Calculated properties

With DFT-PBEsol, we obtain for a (110) film of HfTi2Se (about 10 Å thick (on the ordered crystal's own axes), with V for the outermost Ti) a density of states within about 0.2 eV of the Fermi level of 0.974 states/eV per atom, a spin polarisation near the Fermi level of 8.25 % and a largest spin moment on one atom of 1.258 μB.

With HSE12, we obtain for CsVSSe$_2$ in P-1 a largest spin moment on one atom of 1.218 μB.

Calculations on GeSb$_2$Se$_4$ in R3m with r2SCAN+rVV10 yield a volume of 25.9 Å³ per atom.

With DFT-r2SCAN, we obtain for Sr4BiTe2Br in I4/mmm a formation energy of -1.86 eV per atom.

Calculations on a (1 1 0)-oriented surface of Mg$_2$RhAu in P4/mmm (13.7 Å slab) with HISS+SOC yield a density of states within about 0.2 eV of the Fermi level of 0.248 states/eV per atom.

Calculations on a neutral O vacancy defect (next to 1 Mn, 1 Sb and 1 Sn) in MnSnSb$_2$O$_8$ in Cmmm (24-atom simulation cell, with respect to the elemental phases) with OFR2 (remark: not the ground state; doubtful: it includes the strain energy of another functional's geometry) yield a formation energy of 3.25 eV.

Calculations on a (1 0 0)-oriented surface of FeCuAl in P4/nmm (7.3 Å slab) with DFT-HSE06 yield a net magnetic moment of 0.92 μB per atom.

Calculations on Rh$_2$InP in Pmmn with PET-OMAD-S (machine-learned potential) yield a formation energy of -0.68 eV per atom.

Calculations on a Zr dopant on a Sr site in cubic strontium ferrate(IV) (12.5% Zr doping) with DFT-r2SCAN (remark: doubtful: the result may have an error that comes from the set-up or the analysis) yield a mean distance from the doped site to its 12 nearest neighbours of 2.560 Å.

Calculations on the (10-11) surface of Ni2Se3 in R-3c (10.0 Å film) with DFT (LDA) (remark: doubtful: it includes the strain energy of another functional's geometry) yield a surface energy of 0.78 J/m².

With DFT-r2SCAN, we obtain for Sr$_2$TaNbO$_7$ in Amm2 (remark: doubtful) a hole mass (harmonic mean over directions) of 2.812 m_e.

With DFT-r2SCAN, we obtain for an Au dopant on a Ge site in niobium digermanide in P3$_2$12 (1 out of 18) a lattice constant a of 4.985 Å, a lattice constant c of 6.820 Å, a mean distance from the doped site to its 10 nearest neighbours of 2.813 Å and a change in volume per atom of 0.935 %.